DFT results

With a calculation of effective masses (r2SCAN on HSE06's structure, without spin-orbit coupling), we obtain for rubidium calcium antimonide (RbCaSb) (P4/nmm) a smallest principal effective mass of holes of 2.15 m_e, a hole effective mass in the heaviest direction of 31.09 m_e, a VB1–VB2 splitting at the VBM of 0.25 eV, a minimum interband spacing to the next-higher band over near-edge electron states of 0.00 eV, a minimum energy spacing between the highest and second-highest valence bands near the band edge of 0.02 eV and a direction-averaged effective mass of electrons or holes, whichever is heavier (r2SCAN) of 3.12 m_e.

With a calculation of effective masses (r2SCAN on HSE06's structure, without spin-orbit coupling), we obtain for thallium cadmium fluoride (TlCdF3) (Pm-3m) a smallest principal effective mass of holes of 1.11 m_e, a hole effective mass in the heaviest direction of 1.11 m_e, a VB1–VB2 splitting at the VBM of 0.00 eV, a minimum interband spacing to the next-higher band over near-edge electron states of 3.14 eV, a minimum energy spacing between the highest and second-highest valence bands near the band edge of 0.00 eV and a direction-averaged effective mass of electrons or holes, whichever is heavier (r2SCAN) of 1.11 m_e.

Calculations on silver palladium oxide (Ag2PdO2) (Immm) with a calculation of effective masses (r2SCAN on HSE06's structure, without spin-orbit coupling) yield a smallest principal effective mass of holes of 0.26 m_e, a VB1–VB2 splitting at the VBM of 0.50 eV, a minimum interband spacing to the next-higher band over near-edge electron states of 1.91 eV, a minimum energy spacing between the highest and second-highest valence bands near the band edge of 0.40 eV and a direction-averaged effective mass of electrons or holes, whichever is heavier (r2SCAN) of 0.63 m_e.

Calculations on lead hafnium oxide (PbHfO3) (P4/mbm) with a calculation of effective masses (r2SCAN on HSE06's structure, without spin-orbit coupling) yield a smallest principal effective mass of holes of 0.62 m_e, a hole effective mass in the heaviest direction of 1.44 m_e, a VB1–VB2 splitting at the VBM of 0.63 eV, a minimum interband spacing to the next-higher band over near-edge electron states of 0.00 eV and a minimum energy spacing between the highest and second-highest valence bands near the band edge of 0.56 eV.